DFT results

crystal & symmetry & case & functional & remark & result \\
\hline
ZrS2 & R-3m, rhombohedral & Nb(Zr) & r²SCAN+rVV10 with HSE06 band edges & - & PL band width W(300 K) for hole capture by the 0 state 0.31 eV \\
AcCl3 & P6_3/m, hexagonal & Sr(Ac) & r²SCAN+rVV10 with HSE06 band edges & further charges may be stable & free-to-bound emission linewidth at 300 K (electron capture in charge state 0) 0.73 eV \\
ferroelectric NbLiO3 & R3c, rhombohedral & B(Li) & r²SCAN with HSE06 band edges & further charges may be stable & PL band width W(300 K) for hole capture by the +1 state 0.65 eV \\
chalcopyrite GaCuS2 & I-42d, tetragonal & Ga(S) & r²SCAN with HSE06 band edges & - & free-to-bound emission linewidth at 300 K (electron capture in charge state +1) 0.24 eV \\
Lu(SeO3)F & P21/m & F vacancy & r²SCAN with HSE06 band edges & further charges may be stable & PL band width W(300 K) for hole capture by the 0 state 0.65 eV \\
WY6O12 & R-3, rhombohedral & V(Y) & r²SCAN with HSE06 band edges & - & free-to-bound emission linewidth at 300 K (electron capture in charge state -2) 0.67 eV \\
Ge2ON2 & Cmc21 & N on O's site & r²SCAN with HSE06 band edges & - & free-to-bound emission linewidth at 300 K (electron capture in charge state 0) 0.64 eV \\
NbSe2Cl2 & P-1, triclinic & V(Cl), Wyck. 2i, x/a = 0.42, y/b = 0.85, z/c = 0.22 & r²SCAN+rVV10 with HSE06 band edges & - & free-to-bound emission linewidth at 300 K (electron capture in charge state +1) 0.22 eV \\
YCN2F & P2_1/m, monoclinic & S(F) & r²SCAN with HSE06 band edges & - & free-to-bound emission linewidth at 300 K (electron capture in charge state 0) 0.74 eV \\
CaSiO3-walstromite & - & N(O), Wyck. 2i, x/a = 0.45, y/b = 0.69, z/c = 0.86 & r²SCAN with HSE06 band edges & - & free-to-bound emission linewidth at 300 K (electron capture in charge state 0) 0.83 eV \\
ZnDy2S4 & Pnma, orthorhombic & V(S), 8d: 0.17, 0.52, 0.25 & r²SCAN with HSE06 band edges & further charges may be stable & PL band width W(300 K) for hole capture by the 0 state 0.57 eV \\
β-SiC & - & Na(Si) & r²SCAN with HSE06 band edges & further charges may be stable & PL band width W(300 K) for hole capture by the -1 state 0.43 eV \\